Calculated properties

Calculations on Mg substituting for one Si atom at a depth of 5.4 Å in Sc-terminated ScSi(010) (c shortest, b longest axis (c < a < b)) with r2SCAN+rVV10 on rescaled rev-vdW-DF2 geometries (remark: the same calculation in rev-vdW-DF2 missed its lab check on pure metals) yield a substitution energy of Mg for Si relative to bulk Mg and bulk Si of 2.48 eV.

Calculations on the reaction Si-O + HBr → Si-Br + H-O of one molecule with one Si-O bond in La2Si2O7 glass (lowest of all such bonds tested) with rev-vdW-DF2 on r2SCAN+rVV10 geometries (remark: barely checked against measurements; a learned potential made the glass; probably about 0.2 eV too low, to judge by coupled cluster on molecules; the search is unsure in glasses with a metal; the molecule may have easier ways to react) yield a saddle-point energy (isolated molecule + pristine glass taken as zero) of 1.26 eV.

With binary-encounter-Bethe (BEB) theory on G0W0 levels//ωB97X-D3(BJ), we obtain for gaseous AlMe2Ph (name: dimethyl(phenyl)aluminium) (remark: not checked against measurements) a total electron-impact ionization cross section Q_ion(70 eV) of 24.2 Å², a total electron-impact ionization cross section Q_ion(100 eV) of 23.1 Å², a total electron-impact ionization cross section Q_ion(200 eV) of 17.9 Å², a total electron-impact ionization cross section Q_ion(500 eV) of 10.3 Å² and a total electron-impact ionization cross section Q_ion(1000 eV) of 6.18 Å².

With rev-vdW-DF2, we obtain for N2H4* dissociation to NH2NH* + H* on (CH3)3CN/Mo(321) with 3.0 (CH3)3CN species/nm² (1.67 nm² surface supercell) (remark: this method missed its lab check on clean surfaces' barriers; the layer has a lower arrangement that the search missed; the search may have missed a lower arrangement of the layer) a transition-state energy relative to the adsorbed reactant of 0.57 eV.

Calculations on an O atom (bonded to 4 In; 3.71 Å from the defect) at an O vacancy with one H 2.3 Å away (charge -1; as H on metal; the missing O was bonded to 3 In; the metals nearest to the vacant site are In at 1.3 Å, In at 2.0 Å, In at 2.5 Å, In at 3.7 Å and In at 3.8 Å) in amorphous In-Ga-O with In:Ga = 3:1 with DFT (r2SCAN) (remark: not checked against measurements; a learned potential made the glass; the structure isn't a minimum in HSE06; it may ionize in a larger cell; metals trap two of the electrons, and in HSE06 such forms are almost never as stable as charge +1; without the cell's charged background, about 0.2 eV higher per unit of positive charge; with the core hole its sign may differ) yield an O 1s BE shift (initial state only) vs. mean O BE of the defect-free film of -0.21 eV and an initial-state O 1s core-level binding energy shift relative to the same atom in the defect-free structure of 0.10 eV.

Calculations on N on O's site (1.8 Å into the orthorhombic Hf0.5Zr0.5O2 from the electrode's outer plane that the polarization points away from; nearest its centre are N at 0.0 Å, W at 1.9 Å and Zr at 2.1 Å) in a stack of orthorhombic Hf0.5Zr0.5O2 between W(001) electrodes with PBEsol on r2SCAN geometries (remark: atoms' shifts narrowly missed their lab check; one small model of the interface) yield a defect-induced O 1s BE shift without final-state effects (mean of 3 atoms 3.1 Å from the defect center) of 0.01 eV, an initial-state contribution to the defect-induced O 1s binding-energy shift of an atom 3.4 Å from the defect's center of 0.03 eV, an initial-state contribution to the defect-induced W 4f binding-energy shift of an atom 3.6 Å from the defect's center of 0.04 eV, a defect-induced W 4f BE shift without final-state effects (mean of 2 atoms 3.7 Å from the defect center) of 0.03 eV, an initial-state contribution to the defect-induced Zr 3d binding-energy shift of an atom 3.8 Å from the defect's center of 0.02 eV and an initial-state contribution to the defect-induced W 4f binding-energy shift of an atom 3.8 Å from the defect's center of 0.05 eV.

With DFT (r2SCAN), we obtain for an O atom (bonded to 2 In and 1 Ga; 2.79 Å from the defect) at interstitial H (charge +1; as a hydroxyl; nearest metals Zn at 2.4 Å, Ga at 2.4 Å, In at 2.4 Å, Zn at 2.6 Å and In at 2.7 Å) in amorphous In-Ga-Zn oxide (In:Ga:Zn = 2:1:3) (remark: such values missed their lab check; a learned potential made the glass; includes a lasting rearrangement of the glass; the sign means little, as η is near 1) an electric quadrupole coupling constant C_Q of the O-17 nucleus of -5.05 MHz and an asymmetry parameter of the nuclear quadrupole interaction of 0.99.

Calculations on substitutional Ga on the Al site near the interface of Al2O3 on GaN(0001) (4.9 Å inside the a-Al2O3 layer, measured from interface 2 with the N-face (000-1) of GaN, site bonded to 5 O atoms) with DFT (r2SCAN) (remark: one site in one model; one charge is only metastable; the glass itself may hold the carrier; includes a wider rearrangement of the stack; not converged with the cell's size; the same calculation in HSE06 missed its lab check) yield a -1/-2 trap level above the GaN valence band edge of 2.76 eV.

Calculations on the CH2OH adsorbate on the Ru(0001) slab with a pre-existing adlayer of 1.3 Cp rings/nm² (1.59 nm² surface supercell) with RPBE//rev-vdW-DF2 (remark: the same calculation in rev-vdW-DF2 missed its lab check on clean surfaces; the clean surface's cell may differ in width) yield an adsorption energy difference from the bare surface (positive if weaker) of 0.11 eV.

Calculations on the reaction Al(C2H5)2(EtCp)* → Al(C2H5)(EtCp)* + C2H5* on Al-terminated Ni2Al3(10-11) with harmonic transition-state theory on r2SCAN+rVV10//rev-vdW-DF2 (remark: the same calculation in rev-vdW-DF2 missed its lab check on barriers; an adsorbate's ring lies on the surface, and has nearly left its metal) yield a log10 of the rate constant of the forward reaction in s⁻¹ at 200 °C of 3.8, a log10 of the rate constant of the forward reaction in s⁻¹ at 300 °C of 5.2, a log10 of the rate constant of the forward reaction in s⁻¹ at 400 °C of 6.2 and a log10 of the reverse reaction rate per site in s⁻¹ at unit coverages and 300 °C of 0.7.

With harmonic transition-state theory on rev-vdW-DF2, we obtain for the reaction H2* → 2 H* on Si-terminated tetragonal WSi2(112) precovered with 9.6 N per nm² (1.24 nm² cell) (remark: this method missed its lab check on clean surfaces' barriers; the surface itself rearranges; the layer rearranges into a lower form than its reference; the layer has a lower arrangement that the search missed; counts from the reactant's rearranged layer; the top may be too high, as its layer is in a higher form than the reactant's; may include a further rebuilding of the surface) a log10 of the rate constant of the forward reaction in s⁻¹ at 200 °C of -1.4, a log10 of the rate constant of the forward reaction in s⁻¹ at 300 °C of 0.7 and a log10 of the rate constant of the forward reaction in s⁻¹ at 400 °C of 2.1.

With r2SCAN with HSE06 band edges, we obtain for substitutional gallium on the carbon site in orthorhombic Si2CN4 (space group Aea2, No. 41) (remark: an unsure finite-size correction; the carriers may be the host's own; a charge may not be stable; the host's gap may be too narrow; this method missed its lab check) a (−/3−) level relative to the valence band maximum of 4.70 eV and a (−/3−) level's depth below the conduction band minimum of 1.07 eV.

With transition-state theory with Eckart tunneling on ωB97M-V//ωB97X-D3(BJ), we obtain for the gas-phase protolysis Hf(N(CH3)2)4 + (CH3)3CNH2 → Hf((CH3)3CNH)(N(CH3)2)3 + HN(CH3)2 (remark: this method missed its lab check on rates) a common logarithm of the high-pressure limiting rate coefficient in cm³ molecule⁻¹ s⁻¹ at 100 °C of -16.9, a common logarithm of the high-pressure limiting rate coefficient in cm³ molecule⁻¹ s⁻¹ at 200 °C of -16.7, a common logarithm of the high-pressure limiting rate coefficient in cm³ molecule⁻¹ s⁻¹ at 300 °C of -16.6 and a common logarithm of the high-pressure limiting rate coefficient in cm³ molecule⁻¹ s⁻¹ at 400 °C of -16.4.

Calculations on a free-standing (110) film of 8 cation layers cut from monoclinic (P21/c) Hf0.5Zr0.5O2 (Hf and Zr in alternate planes, with 1 × (O replaced by 2 Cl) on each face per 38 Å² cell) with r2SCAN+rVV10 (remark: not checked against measurements) yield an interlayer spacing between cation layers 1 and 2 (numbered from the surface with the higher vacuum level) of 1.448 Å, an interlayer spacing between cation layers 2 and 3 (numbered from the surface with the higher vacuum level) of 2.151 Å, an interlayer spacing between cation layers 3 and 4 (numbered from the surface with the higher vacuum level) of 1.500 Å, an interlayer spacing between cation layers 4 and 5 (numbered from the surface with the higher vacuum level) of 2.124 Å, an interlayer spacing between cation layers 5 and 6 (numbered from the surface with the higher vacuum level) of 1.500 Å and an interlayer spacing between cation layers 6 and 7 (numbered from the surface with the higher vacuum level) of 2.148 Å.

Calculations on substitutional ruthenium on the indium site in tetragonal InAlP2 (space group P-4m2, No. 115) with r2SCAN with HSE06 band edges yield a most positive thermodynamically stable charge state of 1 e.

With PBEsol on HSE06 geometries, we obtain for substitutional scandium on the zirconium site paired with substitutional nitrogen on the oxygen site in monoclinic ZrO2 (space group P2_1/c, No. 14) (charge +1, spin 1/2, on the O site with 3 Zr at a mean 2.09 Å, about C1 symmetry, nucleus: Sc with 6 O at 2.06 to 2.27 Å and 1 N at 2.13 Å, part of the defect, 2.13 Å from the atom with the most spin) (remark: not checked against measurements) a ⁴⁵Sc quadrupolar coupling constant C_Q of 22.0 MHz.

With rev-vdW-DF2, we obtain for SiI2N(C(CH3)(NCH3))(CH3)(ads) → SiIN(C(CH3)(NCH3))(CH3)(ads) + I(ads) on NiSi(010) with Ni/Si termination (axes b < a < c) (remark: not checked against measurements) a reaction energy with each species adsorbed separately of -0.54 eV.

With binary-encounter-Bethe (BEB) theory on G0W0 levels//ωB97X-D3(BJ), we obtain for gaseous HfF2(NH2) (name: amidodifluorohafnium) (remark: not checked against measurements) a total electron-impact ionization cross section Q_ion(8 eV) of 0.124 Å², a total electron-impact ionization cross section Q_ion(10 eV) of 0.469 Å², a total electron-impact ionization cross section Q_ion(12 eV) of 0.916 Å², a total electron-impact ionization cross section Q_ion(15 eV) of 1.64 Å², a total electron-impact ionization cross section Q_ion(20 eV) of 3.56 Å² and a total electron-impact ionization cross section Q_ion(30 eV) of 6.25 Å².

Calculations on a Cl atom (in Cl2Si; bonded to Si; one of 2 alike) of reacted SiCl4 (split into Cl2Si (on O) and 2 × Cl (on Ga)) on clean β-Ga2O3(010) surface (adsorbed at an areal density of 0.73/nm²) with HSE06 ΔSCF on r2SCAN+rVV10 geometries (remark: its lab check passed, but had no case like this; the surface is metastable, as it has a lower form; other products may be lower) yield a Cl 2p3/2 binding energy (referenced to the vacuum level of the adsorbate-free surface, calibrated to one measured line) of 205.61 eV.

Calculations on the bound Cl–vacancy pair, with the vacancy on the Pt site, in cubic PtAl2 (space group Fm-3m, No. 225) with PBEsol on rescaled r2SCAN geometries (remark: not checked against measurements; the lowest interstitial has a host atom off its site, which may take a high barrier to reach; in the undisturbed crystal it would dissolve less, bind to vacancies much more strongly and perhaps move faster) yield a log10 of the vacancy concentration per host atom required to trap 50% of the Cl at 100 °C of -25.9, a log10 of the vacancy concentration per host atom required to trap 50% of the Cl at 400 °C of -14.4 and a log10 of the vacancy concentration per host atom required to trap 50% of the Cl at 800 °C of -9.1.

Calculations on substitutional silicon on the aluminum site paired with substitutional silicon on the aluminum site in theta-Al2O3 (charge -1, spin 1/2, on the Al site with 4 O at a mean 1.77 Å and the Al site with 6 O at a mean 1.93 Å, about Cs symmetry, nucleus: Al with 4 O at 1.77 to 1.82 Å, 2.72 Å from the atom with the most spin, mean of 2 alike) with hybrid DFT (HSE06) (remark: this charge is never the stable one; the isotropic part lacks core polarization) yield an a_iso(²⁷Al) of 76.2 MHz and a b(²⁷Al) = (A_∥ − A_iso)/2 of 11.7 MHz.

Calculations on the reaction O-H* + Mn(iPr-amd)2 → O-Mn(iPr-amd)* + HiPr-amd (first ligand exchange; iPr-amd = N,N'-diisopropylacetamidinato) on hydroxylated monoclinic HfO2(-111), with 2.3 terminal OH and 2.3 bridging OH per nm² (1.31 nm² cell) with transition-state theory on rev-vdW-DF2//r2SCAN+rVV10 (remark: r2SCAN+rVV10 missed its lab check on barriers; a barrierless path may exist; crowded by its periodic images; the products lie above the transition state) yield a log₁₀ of the first-order rate constant for reaction from the adsorbed state, in s⁻¹, at 100 °C of 11.1, a log₁₀ of the first-order rate constant for reaction from the adsorbed state, in s⁻¹, at 200 °C of 11.5, a log₁₀ of the first-order rate constant for reaction from the adsorbed state, in s⁻¹, at 300 °C of 11.7 and a log₁₀ of the first-order rate constant for reaction from the adsorbed state, in s⁻¹, at 400 °C of 11.9.

With HSE06 on r2SCAN geometries, we obtain for an In atom (bonded to 5 O; to 6 O without the defect; 2.48 Å from the defect) at an O vacancy (charge 0; the missing O was bonded to 3 In and 1 Zn; nearest metals In at 2.0 Å, Zn at 2.4 Å, In at 2.5 Å, In at 2.5 Å and In at 3.0 Å) in amorphous In-Ga-Zn-O (In:Ga:Zn = 1:3:6) (remark: such values missed their lab check, which had only other elements; a learned potential made the glass; it may ionize in a larger cell; the sign means little, as η is near 1) an indium-115 quadrupolar coupling C_Q of -177 MHz.

Calculations on diffusion of subsurface F toward the Si-terminated Mo3Si(110) surface (least tightly bound of 7 adsorbed F per cell (10.3 per nm²), returning to its most stable surface site from its most stable site up to 2.15 Å below, with the others kept on the surface) with RPBE + harmonic transition-state theory on rescaled rev-vdW-DF2 geometries and vibrations (remark: not checked against measurements; the saddle leads to a state with another adatom moved) yield a decimal logarithm of the rate constant k in reciprocal seconds at 200 °C of 10.6, a decimal logarithm of the rate constant k in reciprocal seconds at 300 °C of 11.1 and a decimal logarithm of the rate constant k in reciprocal seconds at 400 °C of 11.4.

With DD-r2SCAN, we obtain for substitutional germanium on the zinc site in zinc blende ZnTe (spin-polarized, total moment 1 μB at charge state +1 and 0 μB at charge state 0) a ΔQ (+1/0) of 3.06 amu^½ Å and a maximum atomic displacement between charge states +1 and 0 of 0.11 Å.

With CCSD(T) with measured sublimation enthalpies and rev-vdW-DF2's formation energy of the solid, we obtain for the reaction Ti(N(CH3)2)4(g) + SiH3N(CH3)2(g) → TiSi(s) + HN(CH3)2(g) + 4 CH3NCH2(g) + 3 H2(g) a ΔH_rxn(298 K) of 4.48 eV.

Calculations on Te on S's site beside a vacancy of S across the layer in free-standing monolayer 2H-MoS2 with hybrid DFT (HSE06) (remark: such sites, shapes and spins missed their lab check) yield a total spin magnetization for charge state +1 of 1 μB, a d_NN(Te–Mo), q = +1 of 2.67 Å, a Bader charge of Te for the defect in charge state +1 of -0.09 e, a total spin magnetization for charge state 0 of 0.0 μB, a d_NN(Te–Mo), q = 0 of 2.66 Å and a Bader charge of Te for the defect in charge state 0 of -0.12 e.

With r2SCAN on r2SCAN+rVV10 geometries, we obtain for a surface Pd atom (bonded to 9 Pd, and to 2 C of the adsorbate; 0.1 Å above the adsorbate-free surface's top heavy atom; one of 2 alike) beside reacted MgCp2 (split into C5H5Mg (on Pd) and C5H5 (on Pd)) on pristine palladium (111) substrate (adsorbed at an areal density of 0.95/nm²) (remark: other products may be lower) a Bader charge on Pd in the ground state of 0.08 e and a final-state partial charge on Pd from Bader analysis, including the charge of the core hole of 0.24 e.

Calculations on substitutional carbon on the nitrogen site paired with substitutional beryllium on the aluminum site in w-AlN (charge -1, spin 1/2, about C3v symmetry, nucleus: N with 1 Be at 1.77 Å and 3 Al at 1.88 to 1.89 Å, 3.09 Å from the atom with the most spin, mean of 3 alike) with hybrid DFT (HSE06) yield a p-orbital spin population in the atom's PAW sphere of 0.021 electrons.

With DFT (r2SCAN), we obtain for O vacancy in the vicinity of the a-SiO2/a-HfO2 interface (model no. 2) (5.3 Å into the amorphous SiO2 from interface 1, total charge 0, reaction: Si-Si + a free H atom → Si• + H-Si, or a bridge of H) (remark: one path at one site in one model; not checked against measurements) an initial-state energy relative to the neutral site and a free H atom of -0.06 eV, an E_TS relative to the isolated neutral site and a free H atom of 0.02 eV and an energy of the final state relative to the neutral site alone and an isolated H atom of -1.82 eV.

With r2SCAN+rVV10//rev-vdW-DF2, we obtain for CH2NH2* on Pt(111) (remark: the same calculation in rev-vdW-DF2 missed its lab check) a ΔE_form with CH4, NH3 and H2 gases as the energy reference of -0.10 eV.

With RPBE//r2SCAN+rVV10, we obtain for the removal of one surface atom as H2O(g) on initially bare amorphous InGaZnO4, after adsorbing 3.4 HCl per nm² (1.16 nm² cell) (remark: not checked against measurements; a rebuilt layer, which a real surface needn't reach; an upper bound; one patch of a glass that a learned potential made) a removal energy at the easiest site found, with any ligands taken from the surface of 1.14 eV.